Ga substituting for Sn in free-standing monolayer 1T-SnS2 by dielectric-dependent range-separated hybrid r2SCAN (remark: such values missed their lab check) → trap level Et − Ev (+1/−1) 1.58 eV, trap depth Ec − Et (+1/−1) 2.00 eV, ε(+1/-1) vs. vacuum -6.45 eV
2H-MoSe2 (P63/mmc), Y on Mo's site by G0W0 from r2SCAN + r2SCAN+rVV10 relaxation energies (remark: a charge may not be stable; less sure for a partly filled d or f shell; not converged with the cell's size; not checked against measurements) → trap level Et − Ev (−2/−3) 1.31 eV
baddeleyite-type hafnium oxide, tungsten atom occupying a hafnium lattice site (W_{Hf}), spin magnetic moments of 2 and 3 μB in charge states 0 and -1, respectively by r²SCAN (remark: this method missed its lab check) → trap level Et − Ev (0/−1) 4.20 eV, trap depth Ec − Et (0/−1) 0.38 eV
anatase titanium dioxide (I4_1/amd, #141), gold at an interstitial site (Au_{i}) by HSE (remark: a lower state may be missing; spin-orbit coupling matters here, and is left out; less sure for a partly filled d or f shell; the host's gap is unsure; this method missed its lab check) → trap level Et − Ev (+3/+1) 2.60 eV, trap depth Ec − Et (+3/+1) 1.08 eV